Ag2GeSTe2 [#36] was studied in HSE06, where its average volume per atom equals 28.2 Å³/atom.
Within PBEsol, BaHfO8P2 [#164] (-1.5% (0001) biaxial strain) is found to have an average volume per atom of 14.6 Å³/atom.